bare silicon (100) with p(2×2) dimer buckling, one impact of a neutral 75 eV Ar atom, incidence ⊥ surface, top-layer Si 1.79 Å off the incident axis, another Si 0.84 Å off it at depth 1.4 Å, slab T = 0 K, depth from the top host atom (+ below, − above) | r2SCAN molecular dynamics (remark: one trajectory, not a mean) | PE gain (t = 21.9 fs) 20.91 eV | PE gain (t = 22.8 fs) 21.35 eV | PE gain (t = 67.4 fs) 31.64 eV | PE gain (t = 218.9 fs) 45.16 eV | PE gain (t = 389.9 fs) 35.82 eV | PE gain (t = 503.9 fs) 29.48 eV
one-layer-thick 2D WSe2, one impact of a neutral 25 eV H atom, θin = 0°, aimed 0.1 Å from the uppermost W atom along a line 1.84 Å and 1.87 Å from top Se atoms, surface at 0 K, depth below the host's top atom, negative if above | r2SCAN molecular dynamics (remark: one trajectory, not a mean) | PE gain (t = 51.7 fs) 0.31 eV
monoclinic HfO2(-111) after fluorination to a coverage of 18.3 F/nm², one impact of a neutral 50 eV Ne atom, θ = 0°, impact point 0.1 Å from the uppermost Hf atom, impact parameter 0.54 Å to an F at +1.8 Å and 0.10 Å to an Hf at 0 Å relative to the top, Ts = 0 K, depth positive below the highest host atom, negative above | r2SCAN molecular dynamics (remark: one trajectory, not a mean) | PE gain (t = 263.6 fs) 17.27 eV
Ru(0001), with a quarter layer of O in hcp hollows (2×2), recoil ejection of Ru from the surface, kick along the outward normal to Ru, 10 Ru-Ru and 1 Ru-O bonds to the surface, 1.14 Å below the highest atom, 1.01 nm² cell at 0 K, one trajectory at 9.66 eV recoil | r2SCAN molecular dynamics | PE gain (t = 13.82 fs) 1.37 eV | PE gain (t = 25.67 fs) 2.21 eV | PE gain (t = 41.13 fs) 3.71 eV | PE gain (t = 58.47 fs) 5.19 eV | PE gain (t = 76.47 fs) 6.41 eV | PE gain (t = 97.47 fs) 7.26 eV
GaN(0001) with three Cl for every four top Ga atoms, recoil ejection of Ga from the surface, kick along the outward normal to Ga, 3 Ga-N and 2 Ga-Cl bonds to the surface, 2.12 Å below the highest atom, 1.05 nm² cell at 0 K, one trajectory at 7.093 eV recoil | r2SCAN molecular dynamics (remark: may be off, as the trajectory didn't conserve energy well) | PE gain (t = 219.34 fs) 5.28 eV | PE gain (t = 373.72 fs) 5.89 eV | PE gain (t = 424.24 fs) 5.51 eV | PE gain (t = 488.8 fs) 6.17 eV
clean (111) surface of copper, one impact of a neutral 25 eV F atom, θi = 0° from the normal, aim point 0.1 Å off the topmost Cu, impact parameter b = 0.10 Å (top Cu) and 1.36 Å (Cu, 2.1 Å deep), T_slab = 0 K, depth = 0 at the topmost host atom, positive downward | r2SCAN molecular dynamics (remark: the pseudopotentials make the closest collision's repulsion too low; one trajectory, not a mean) | PE gain (t = 575.2 fs) 3.40 eV
initially bare Mo(110), then modified (added Cl: 4.8 per nm²), recoil ejection of Mo from the surface, kick along the outward normal to the Mo atom, which has 10 Mo-Mo and 2 Mo-Cl bonds to the surface and lies 1.82 Å below the highest atom, 0.84 nm² cell at 0 K, one trajectory after a recoil of 9.989 eV | r2SCAN molecular dynamics | PE gain (t = 13.31 fs) 1.52 eV | PE gain (t = 25.01 fs) 3.31 eV | PE gain (t = 42.11 fs) 3.59 eV | PE gain (t = 62.17 fs) 5.06 eV | PE gain (t = 85.78 fs) 6.83 eV | PE gain (t = 112.5 fs) 7.71 eV
a-SiO2 bearing 4.1 Si–CH3 groups per nm², one impact of a neutral 15 eV Ar atom, incidence along the normal, b = 1.28 Å to H at height 1.7 Å above the top and b = 1.40 Å to C at height 0.8 Å above the top, aimed 0.1 Å from the highest Si atom, slab at 0 K, depths referenced to the host's highest atom, positive below, negative above | r2SCAN molecular dynamics (remark: the total energy wasn't well conserved; one trajectory, not a mean; a learned potential made the glass) | PE gain (t = 1.3 fs) -0.01 eV | PE gain (t = 8.8 fs) 0.06 eV | PE gain (t = 16.3 fs) 0.50 eV | PE gain (t = 23.8 fs) 1.49 eV | PE gain (t = 32.8 fs) 2.96 eV | PE gain (t = 44.8 fs) 7.77 eV
H-capped Si0.5Ge0.5(100)-(2×1) surface (one H per dimer atom) in which 0.8 H per nm² have been exchanged for F, recoil ejection of SiF from the surface, 8.598 eV recoil along the outward surface normal applied to SiF as a unit, 2 Si-Si and 1 Si-Ge surface bonds, Si 1.57 Å beneath the topmost atom, 1.22 nm² supercell, T = 0 K, single MD trajectory | r2SCAN molecular dynamics | PE gain (t = 8.8 fs) 0.93 eV | PE gain (t = 19.3 fs) 2.92 eV | PE gain (t = 29.8 fs) 4.39 eV | PE gain (t = 44.8 fs) 5.30 eV | PE gain (t = 59.8 fs) 5.53 eV | PE gain (t = 77.8 fs) 6.00 eV
TiN(100) surface without adsorbates, one impact of a neutral 50 eV Ar atom, along the surface normal, projectile path 1.08 Å from N at the top and 1.12 Å from Ti 0.2 Å down from the top, 0 K slab, depths from the highest atom of the host, negative above it | r2SCAN molecular dynamics (remark: one trajectory, not a mean) | PE gain (t = 0.8 fs) -0.03 eV | PE gain (t = 5 fs) -0.03 eV | PE gain (t = 9.2 fs) 0.18 eV | PE gain (t = 13.4 fs) 1.74 eV | PE gain (t = 17.8 fs) 9.00 eV | PE gain (t = 22.9 fs) 23.13 eV
β-Si3N4(0001) bearing 6.0 NH2/nm² and 6.0 NH/nm², then modified with 0.7 added HCl/nm², recoil ejection of Si(NH3) from the surface, T = 0 K, supercell area 1.50 nm², one trajectory following a 33.18 eV outward normal recoil of the whole Si(NH3) species, with its Si atom 2.70 Å deeper than the topmost atom and 3 Si–N bonds to the surface | r2SCAN molecular dynamics | PE gain (t = 38.03 fs) 15.71 eV | PE gain (t = 45.33 fs) 17.72 eV | PE gain (t = 69.95 fs) 17.71 eV | PE gain (t = 84.3 fs) 17.89 eV | PE gain (t = 97.09 fs) 17.29 eV
chlorinated α-Al2O3(0001), with 5.1 terminal Cl and 5.1 bridging OH per nm², recoil ejection of OH from the surface, T = 0 K, supercell area 1.37 nm², one trajectory following a 10.66 eV outward normal recoil of the whole OH species, with its O atom 2.63 Å deeper than the topmost atom and 3 O–Al bonds to the surface | r2SCAN molecular dynamics | PE gain (t = 63.67 fs) 8.37 eV | PE gain (t = 78.91 fs) 8.19 eV | PE gain (t = 94.5 fs) 8.36 eV
bare Pt(111), one impact of a neutral 4 eV Xe atom, incident at 45° from the normal, on a line that passes 1.61 Å from Pt at the top and 0.84 Å from Pt at the top, slab at 0 K, depths below the host's highest atom, negative above it | r2SCAN molecular dynamics (remark: one trajectory, not a mean) | PE gain (t = 142.4 fs) 1.30 eV | PE gain (t = 178.4 fs) 0.95 eV | PE gain (t = 244.4 fs) 0.69 eV | PE gain (t = 304.4 fs) 0.51 eV | PE gain (t = 334.4 fs) 0.47 eV | PE gain (t = 394.4 fs) 0.52 eV
a-InGaZnO4 with OH (reconstructed), OH → F at 3.4 nm⁻², recoil ejection of InF from the surface, one trajectory at 0 K in a 1.16 nm² cell, InF recoiling as a unit along the outward normal with 8.959 eV, having 4 In-O and 1 In-F bonds to the surface and its In 1.99 Å under the highest atom | r2SCAN molecular dynamics (remark: may be off, as the trajectory didn't conserve energy well; a learned potential made the glass) | PE gain (t = 14.8 fs) 0.96 eV | PE gain (t = 31.3 fs) 2.20 eV | PE gain (t = 47.8 fs) 3.36 eV | PE gain (t = 70.3 fs) 4.28 eV | PE gain (t = 95.8 fs) 5.29 eV | PE gain (t = 133.3 fs) 6.19 eV
MgO(100) surface without adsorbates, one impact of a neutral 15 eV Ar atom, normal incidence, on a line 1.09 Å from O and 1.11 Å from Mg, both at the top, slab at 0 K, depth measured down from the highest host atom, negative above it | r2SCAN molecular dynamics (remark: the total energy wasn't well conserved; one trajectory, not a mean) | PE gain (t = 1.3 fs) -0.03 eV | PE gain (t = 8.9 fs) -0.04 eV | PE gain (t = 16.6 fs) 0.15 eV | PE gain (t = 24.3 fs) 1.57 eV | PE gain (t = 33.2 fs) 6.84 eV | PE gain (t = 35.5 fs) 7.77 eV
clean (100) surface of tantalum, recoil ejection of Ta from the surface, outermost tantalum atom, bonded to 9 Ta neighbors in the surface, launched outward along the normal with 9.841 eV, 0.87 nm² surface cell at 0 K, one trajectory | r2SCAN molecular dynamics | PE gain (t = 16.53 fs) 1.02 eV | PE gain (t = 35.06 fs) 2.92 eV | PE gain (t = 52.64 fs) 4.41 eV | PE gain (t = 77.42 fs) 6.00 eV | PE gain (t = 107.81 fs) 7.25 eV | PE gain (t = 143.53 fs) 8.09 eV
surface formed when 6.3 O atoms per nm² are added to clean Ge(100) with p(2×2) dimer buckling, recoil ejection of GeO from the surface, kick along the outward normal to the group GeO as a whole with ligands that it shared with its neighbours, which has 1 Ge-O and 1 O-Ge bonds to the surface and whose Ge is outermost, 1.28 nm² cell at 0 K, one trajectory after a recoil of 7.037 eV | r2SCAN molecular dynamics | PE gain (t = 14.9 fs) 1.84 eV | PE gain (t = 32.14 fs) 3.61 eV | PE gain (t = 56.14 fs) 4.53 eV | PE gain (t = 86.14 fs) 4.98 eV | PE gain (t = 125.14 fs) 5.34 eV | PE gain (t = 170.14 fs) 5.57 eV
clean (111) surface of rhodium, recoil ejection of Rh from the surface, outermost rhodium atom, bonded to 9 Rh neighbors in the surface, launched outward along the normal with 7.48 eV, 0.75 nm² surface cell at 0 K, one trajectory | r2SCAN molecular dynamics | PE gain (t = 15 fs) 0.64 eV | PE gain (t = 30.61 fs) 1.65 eV | PE gain (t = 44.8 fs) 2.55 eV | PE gain (t = 64.11 fs) 3.80 eV | PE gain (t = 83.07 fs) 4.81 eV | PE gain (t = 110.9 fs) 5.83 eV